Calculations on ZnBe3O4 (I-42m, tetragonal) with the RPA on the rivals' mixture (on r2SCAN's orbitals) yield a RPA energy relative to competing phases of 90 meV/atom. Calculations on PdGe2 (Pnnm, orthorhombic) with the RPA on the rivals' mixture (on r2SCAN's orbitals) yield a RPA energy relative to competing phases of 113 meV/atom. With the RPA on the rivals' mixture (on r2SCAN's orbitals), we obtain for ZrTiC2 (R-3m, rhombohedral) a RPA energy relative to competing phases of 40 meV/atom. Calculations on IrPt3Sb4 (P-3m1, trigonal) with the RPA on the rivals' mixture (on r2SCAN's orbitals) yield a RPA energy relative to competing phases of 35 meV/atom. With the RPA on the rivals' mixture (on r2SCAN's orbitals), we obtain for Rh2ZnGe (Fm-3m, cubic) a RPA energy relative to competing phases of 32 meV/atom. With the RPA on the rivals' mixture (on r2SCAN's orbitals), we obtain for Pd3Al4Ge (R3m) a RPA energy relative to competing phases of 76 meV/atom. With the RPA on the rivals' mixture (on r2SCAN's orbitals), we obtain for MgTi3CN3 (Pm-3m, cubic) a RPA energy relative to competing phases of 3 meV/atom. With the RPA on the rivals' mixture (on r2SCAN's orbitals), we obtain for PbCdBr4 (I4_1/a, tetragonal) a RPA energy relative to competing phases of 37 meV/atom. Calculations on Er5Rh2B8 (P-3m1, trigonal) with the RPA on the rivals' mixture (on r2SCAN's orbitals) yield a RPA energy relative to competing phases of 189 meV/atom. With the RPA on the rivals' mixture (on r2SCAN's orbitals), we obtain for Ta6In3C4 (P-6m2, hexagonal) a RPA energy relative to competing phases of 31 meV/atom. With the RPA on the rivals' mixture (on r2SCAN's orbitals), we obtain for NaHg2AlTe4 (I-42m, tetragonal) a RPA energy relative to competing phases of 27 meV/atom. Calculations on NiPtAl2 (Fm-3m) with the RPA on the rivals' mixture (on r2SCAN's orbitals) yield a RPA energy relative to competing phases of 31 meV/atom.